Computed values

* half-Heusler TiCoAs [F-43m], +1.5% shear strain between [001] and [110]: DFT (r2SCAN) total energy per atom referenced to zero strain 1.043 meV atom⁻¹, τ 1.545 GPa
* Y2Zr2O7 [Fd-3m], -0.8% biaxial strain in the (001) plane: DFT (r2SCAN) total energy per atom referenced to zero strain 1.854 meV atom⁻¹, avg. in-plane stress (+ = tension) -2.883 GPa